Calculated properties

Formula	Symmetry	Functional	Remark	Result	measured
HfSnO4	Pmma	r2SCAN meta-GGA	-	density 8.10 g/cm³; signed distance to the hull of all other phases (positive above) 22 meV/atom; crystal binding energy relative to isolated atoms 6.31 eV/atom	-
CaY4AgAlBi	Fmmm	r2SCAN meta-GGA	-	V/N 27.8 Å³ per atom	-
Mn2FeAl(100) surface	Imm2	r2SCAN meta-GGA	-	γ_surf 1.85 J m-2	-
HAs3O8	P1	r²SCAN+D4	-	E_form -1.21 eV/atom	-
BaLa4As4S	I4/mmm	r²SCAN+rVV10	-	net spin moment 0.00 μ_B/atom	-
IrCu	P6_3/mmc	r2SCAN meta-GGA	-	net spin moment 0.00 μ_B/atom	-
K3SrCaY3Mn4O16	Pm	r2SCAN meta-GGA	the magnetic order is undecided	net spin moment 0.21 μ_B/atom	-
AlB2-type YB2	-	r²SCAN+rVV10	-	incompressibility 170 GPa	-
CuGe7V16O48	P-1	r²SCAN+U	the magnetic order is undecided	net spin moment 0.18 μ_B/atom	-
BaY2CuO5	Pnma	r2SCAN meta-GGA	-	rigidity modulus 71 GPa; Young's modulus E 180 GPa	Young's modulus = 213 GPa
FrSiON	Cmce	r²SCAN+D4	-	V/N 20.8 Å³ per atom	-
MgRuSi	Pnma	r2SCAN meta-GGA	-	density 5.56 g/cm³; signed distance to the hull of all other phases (positive above) -67 meV/atom; crystal binding energy relative to isolated atoms 4.74 eV/atom; DOS at E_F 0.36 per eV per atom	-